DFT results

We ran r2SCAN + T-matrix and Boltzmann transport on In on C's site in 4H-SiC in P63mc (4H polytype, hexagonal (h) C site, charge +1, 2 unpaired electrons, no free-carrier scattering, 1e20 defects/cm³) (remark: this method missed its lab check on dopants that give free carriers; leaves out scattering by the defect's spin or reorientation) and found that its average phonon-defect relaxation rate 1/τ at 2 THz, mass mismatch only is 1.2 ns⁻¹, its average phonon-defect relaxation rate 1/τ at 3 THz, mass mismatch only is 9.6 ns⁻¹, its average phonon-defect relaxation rate 1/τ at 4 THz, mass mismatch only is 67 ns⁻¹, its average phonon-defect relaxation rate 1/τ at 6 THz, mass mismatch only is 330 ns⁻¹, its average phonon-defect relaxation rate 1/τ at 8 THz, mass mismatch only is 81 ns⁻¹ and its average phonon-defect relaxation rate 1/τ at 12 THz, mass mismatch only is 75 ns⁻¹.